formula	system	functional	remark	⁶⁷Zn NQCC (C_Q) [MHz]
low-density amorphous InGaZnO₄ (5.53 g/cm³)	Zn atom (bonded to 4 O at 1.91 to 2.03 Å) (the higher in coupling of 2 such), defect-free, melt-quenched sample 1	LAK on r2SCAN geometries	such values missed their lab check; a learned potential made the glass	-14.1